Simulation summary

[PBEsol] GeSi6Sn7 (#160), Pb_Sn (site 6 of 7), 1 out of 21 (remark: doubtful: it relaxed to a cell whose proportions differ from the given one's by over 8%): density of states within about 0.4 eV of the Fermi level = 0.195 states/eV per atom
[HSE06+D3] Ga5InS4Se2 (#8), sheet, 2-layer slab (remark: doubtful): electron affinity = 3.95 eV
[PET-OMat-S (machine-learned potential)] CuPt4 (#166): bulk modulus = 218 GPa
[r2SCAN+SOC] Al12W (#204), Ti_W, 1 out of 4: substitution energy = 0.32 eV
[mBEEF] RhRuSi2Sr2 (#115): density of states within about 0.4 eV of the Fermi level = 0.486 states/eV per atom
[r²SCAN] ordered Mg0.5Cd0.5I2 (#10), sheet, 2-layer slab: ionization energy = 6.64 eV
[r2SCAN+rVV10] AuOY(100) surface (#129), 5.7 Å thick: surface energy = 1.32 J/m2
[r2SCAN+SOC] Ge2PdPt3(110) surface (#26), 9.9 Å thick: work function = 4.87 eV